When the reaction Al-N + HBr → Al-Br + H-N of one molecule with one Al-N bond in a-AlN (at one 1.84 Å bond picked for a low transition state and for a low product, with the attacked Al bonded to 4 N, and the leaving N to 3 Al at angles of 104° and 120° to the bond, in the product) is calculated with r²SCAN+rVV10 (remark: a learned potential made the glass; other bonds change too; the molecule falls apart with no barrier; the attacked bond doesn't fully break), the net charge on the attacked Al by Bader partitioning is 2.42 e, the net Bader charge on the departing N is -2.01 e, the partial charge (Bader) on the molecule's Br is -0.90 e and the Bader charge on the transferred H atom is 0.37 e.

We ran r²SCAN+rVV10 on the reaction Al-O + H2O → Al-OH + H-O of one molecule with one Al-O bond in a-Al3O3N (at one 1.79 Å bond picked as typical, with the attacked Al bonded to 2 O and 2 N, and the leaving O to 3 Al at angles of 89° and 131° to the bond, at the transition state) (remark: a learned potential made the glass; the attacked bond doesn't fully break) and found that its net charge on the attacked Al by Bader partitioning is 2.46 e, its net Bader charge on the departing O is -1.61 e, its partial charge (Bader) on the molecule's O is -1.43 e and its Bader charge on the transferred H atom is 0.63 e.

We ran r²SCAN+rVV10 on the reaction Al-O + H2O → Al-OH + H-O of one molecule with one Al-O bond in a-HfAl2O5 (at one 1.75 Å bond picked as typical, with the attacked Al bonded to 4 O, and the leaving O to 1 Al and 2 Hf at angles of 96° and 126° to the bond, before the molecule comes) (remark: a learned potential made the glass) and found that its net charge on the attacked Al by Bader partitioning is 2.48 e and its net Bader charge on the departing O is -1.43 e.

When the reaction Al-O + H2S → Al-SH + H-O of one molecule with one Al-O bond in a-Al2O3 (at one 1.82 Å bond picked as typical, with the attacked Al bonded to 5 O, and the leaving O to 3 Al at angles of 118° and 132° to the bond, with the molecule beside it, before it reacts) is calculated with r²SCAN+rVV10 (remark: a learned potential made the glass; other bonds change too), the net charge on the attacked Al by Bader partitioning is 2.51 e, the net Bader charge on the departing O is -1.63 e, the partial charge (Bader) on the molecule's S is -0.07 e and the Bader charge on the transferred H atom is 0.04 e.

We ran r²SCAN+rVV10 on the reaction Al-O + NH3 → Al-NH2 + H-O of one molecule with one Al-O bond in a-Zr2Al2O7 (at one 1.96 Å bond picked as typical, with the attacked Al bonded to 5 O, and the leaving O to 1 Al and 2 Zr at angles of 102° and 139° to the bond, at the transition state) (remark: a learned potential made the glass; other bonds change too; the attacked bond doesn't fully break) and found that its net charge on the attacked Al by Bader partitioning is 2.48 e, its net Bader charge on the departing O is -1.28 e, its partial charge (Bader) on the molecule's N is -1.64 e and its Bader charge on the transferred H atom is 0.55 e.

We ran r²SCAN+rVV10 on the reaction Al-O + H2O → Al-OH + H-O of one molecule with one Al-O bond in a-Al2SiO5 (at one 1.92 Å bond picked for a low transition state, with the attacked Al bonded to 5 O, and the leaving O to 3 Al at angles of 124° and 127° to the bond, with the molecule beside it, before it reacts) (remark: a learned potential made the glass) and found that its net charge on the attacked Al by Bader partitioning is 2.53 e, its net Bader charge on the departing O is -1.66 e, its partial charge (Bader) on the molecule's O is -1.36 e and its Bader charge on the transferred H atom is 0.65 e.